Calculated properties

BeCd2ZnSe4 (space group R3m) / PET-OMAD-S (machine-learned potential) / volume 24 Å³/atom